Within r²SCAN, with independent particles, Ti2B3 [Cmcm] is found to have a film's extinction coefficient k at 193 nm of 1.92 and a film's refractive index n at 193 nm of 1.88.

4H-SnSe2 was studied in an optimally tuned hybrid (PBE-based), where its tuned share of exact exchange at short range equals 21.2 % and its spread of the Wannier function that it's tuned on equals 5.76 Å².

ScMoO4 [Pbcn] was studied in r²SCAN+U, where its free path beyond which half of the heat is carried at 300 K by the Boltzmann equation in r2SCAN+U equals 24.7 nm and its share of the heat-carrying phonons' scattering that is by four-phonon collisions at 300 K by the Boltzmann equation in r2SCAN+U equals 3.4 %.

Within DFT-r2SCAN, FeAsTe [P21/c] is found to have a shear modulus of 99 GPa and a Young's modulus of 232 GPa.

Ba6PtAg [C2] was studied in DFT-r2SCAN, where its density equals 4.36 g/cm³, its energy above competing phases equals 8 meV/atom, its cohesive energy equals 2.94 eV/atom and its states at Fermi level equals 0.72 per eV per atom.

Within r²SCAN+rVV10, NaSn4Te5(0 1 0) [Immm] is found to have a work function of 4.51 eV.

Within r²SCAN+U, MnSi2O6(2 1 0) [P42/mnm] (remark: may be polar) is found to have a surface energy of 1.43 J/m2.

Mg2Ga2Se5 [P-3m1] was studied in DFT-HSE06, where its calculated least direct gap equals 1.38 eV.

Within DFT-r2SCAN, A15 Ta3Au(3 1 0) is found to have a surface energy of 2.61 J/m2.

La6TcO12(21-31) [R-3] was studied in DFT-r2SCAN, where its surface energy equals 0.66 J/m2.

BaPbSi2O6 [Cmcm] was studied in DFT-r2SCAN, where its calculated band gap equals 4.40 eV.

Within DFT-HSE06, LaCrSbO6 [Cc] (temperature: 300) is found to have a share of the heat-carrying phonons' scattering that is by four-phonon collisions at 300 K by the Boltzmann equation in HSE06 of 4.6 % and a free path beyond which half of the heat is carried at 300 K by the Boltzmann equation in HSE06 of 23.7 nm.